Calculated properties

Ga4AlP3As2 (Cm), Te substituting for As (next to 4 Ga), 1 in 6; rev-vdW-DF2; calculated width of the largest electronic gap close to E<sub>F</sub>: 1.327 eV; calculated gap between the highest occupied and lowest unoccupied levels: 0.000 eV
Hf1 Pd1 (No. 63), zinc on the palladium site, 1 in 12; r2SCAN; substitution energy: 1.27 eV
arsenic selenide (No. 12), cobalt on the arsenic site (3-fold site), 1 in 12; MACE-MPA-0 (machine-learned potential) (remark: doubtful: it includes the strain energy of another functional's geometry); substitution energy: 0.24 eV
Cl4 Cs2 O2 Os1 (No. 139), sulfur on the chlorine site, 6.25% S; HSE06; calculated width of the largest electronic gap close to E<sub>F</sub>: 2.188 eV; calculated gap between the highest occupied and lowest unoccupied levels: 2.188 eV; total spin moment per cell: 1 μ_B; max. atomic spin moment m<sub>s</sub>: 0.448 μ_B
Ca1 Hf1 P4 Y2 (No. 10); LAK; density of states N(E) averaged over approximately E<sub>F</sub> ± 0.4 eV: 0.106 states/eV per atom
C1 Si7 (No. 115), neutral vacancy on the silicon sublattice (site 1 of 4), 32-atom cell, C-rich; r2SCAN; E<sub>f</sub>: 3.25 eV
Cu1 F6 Ni1 Sr1 (100) surface (No. 5), 8.1 Å film; r2SCAN+rVV10; VBM depth below vacuum: 6.62 eV
Hg1 Ni5 (No. 65); PBEsol; polycrystalline longitudinal sound velocity: 5.025 km s⁻¹; aggregate shear-wave velocity V<sub>S</sub>: 2.506 km s⁻¹; θ<sub>D</sub>^el: 367.3 K
Mg2GeO4 (Fddd); PBEsol; enthalpy of formation: -2.29 eV/atom
As3 In6 P2 Sb1 (No. 115), neutral antisite indium on the arsenic sublattice (site 2 of 2), 24-atom cell; r2SCAN (remark: doubtful: the moment doesn't fit the electron count, so bands are partly filled on this k-mesh); total spin moment per cell: 0.988 μ_B; max. atomic spin moment m<sub>s</sub>: 0.149 μ_B
Sc6 Te2 Zn1 (10-10) surface (No. 189), 6.7 Å film; LDA (remark: doubtful: it includes the strain energy of another functional's geometry); surface energy per unit area: 1.08 J m-2
Nb2MoWS6Se2 (P1); HSE06+D3(BJ) (remark: doubtful); calculated E<sub>gap</sub>: 0.32 eV
C3 Mo1 Si2 (No. 186), phosphorus on the carbon site (next to 3 Mo and 1 Si), 1 in 24; PBEsol; substitution energy: -0.34 eV
Sb1 Sc2 (101) surface (No. 129), 14.7 Å film; PBEsol; density of states N(E) averaged over approximately E<sub>F</sub> ± 0.2 eV: 1.288 states/eV per atom
Nb1 S3 Se1 W1, two-dimensional (2D) nanosheet; GFN1-xTB (tight binding); density of states N(E) averaged over approximately E<sub>F</sub> ± 0.4 eV: 0.594 states/eV per atom
As1 Co1 Te1 (No. 198); GW (G₀W₀@r2SCAN); calculated E<sub>gap</sub>: 0.95 eV
Ba2 Mo1 O4 (No. 139), neutral vacancy on the oxygen sublattice (next to 2 Mo), 35-atom cell, from the pure elements; PBEsol; E<sub>f</sub>: 5.88 eV
Ag1 Au2 Pd9 (No. 123); PBEsol; second-order elastic constant C<sub>33</sub>: 234.7 GPa; second-order elastic constant C<sub>44</sub>: 82.66 GPa; ν<sub>VRH</sub>: 0.364
Ca5 Ir3 O12 (No. 189), magnesium on the calcium site (7-fold site), 1 in 10; r2SCAN; unit-cell edge length a: 9.327 angstrom; lattice parameter c: 3.183 angstrom; mean dopant-site bond length (CN = 7): 2.263 angstrom; relative change in volume per atom: -1.488 %
Mn1 P2 Rb2 S6 (010) surface (No. 14), 12.2 Å film; r2SCAN; electron affinity χ: 2.31 eV
Ti4MoN4 (I4/m), (100) surface, 9.9 Å film; HSE06 (remark: doubtful: it includes the strain energy of another functional's geometry); surface energy per unit area: 2.45 J m-2
Ca1 La2 N4 Th1 (100) surface (No. 139), 5.1 Å film; HSE06; average nearest-neighbor distance: 2.289 angstrom; z<sub>max</sub> − z<sub>min</sub> of the slab's atomic positions: 2.567 angstrom; minimum nearest-neighbour distance: 2.220 angstrom
LaCdGa2Al4 (P4/mmm); PET-OMAD-S (machine-learned potential); enthalpy of formation: -0.15 eV/atom
Al1 Au6 La2 (No. 164); r2SCAN+SOC (remark: doubtful: it includes the strain energy of another functional's geometry); enthalpy of formation: -0.74 eV/atom